Calculated properties

Within DFT (PBEsol), intermetallic Ru$_2$CoPt$_4$Cu (P4/mmm) is found to have an enthalpy of formation of 0.08 eV atom⁻¹.
Within DFT (r2SCAN), Ta2W4C3N3 (P3m1) is found to have an enthalpy of formation of -0.48 eV atom⁻¹.
copper aluminium disulphide (R3m) was studied in vdW-DF-C09 (remark: doubtful: it includes the strain energy of another functional's geometry), where its enthalpy of formation equals -0.85 eV atom⁻¹.
Within RPA@r2SCAN, HfNbCGe (P-3m1) is found to have an enthalpy of formation of -0.74 eV atom⁻¹.
the indium gallium aluminum nitride InGa$_4$Al$_2$N$_7$ (R3m) was studied in SevenNet-0 (machine-learned potential), where its enthalpy of formation equals -0.65 eV atom⁻¹.
Within DFT (PBEsol), HfIr6Sn (Cmmm) (Cmmm order) is found to have an enthalpy of formation of -0.37 eV atom⁻¹.
Within rVV10, SnSiCo$_6$Ge$_4$ (P6/mmm) (remark: doubtful: it includes the strain energy of another functional's geometry) is found to have an enthalpy of formation of -0.10 eV atom⁻¹.
Within DFT (PBEsol), Sc$_5$P$_4$Se (Immm) is found to have an enthalpy of formation of -1.62 eV atom⁻¹.
KTlCdSnSe4 (I222) was studied in PBEsol+D3, where its enthalpy of formation equals -0.72 eV atom⁻¹.
V2MoS8 (Cmm2) was studied in DFT (r2SCAN), where its enthalpy of formation equals -0.49 eV atom⁻¹.
the magnesium cadmium sulfide MgCdS$_2$ (P3m1) was studied in DFT (r2SCAN), where its enthalpy of formation equals -1.25 eV atom⁻¹.
Within vdW-DF, silicon monoselenide (F$\bar{4}$3m) is found to have an enthalpy of formation of 0.32 eV atom⁻¹.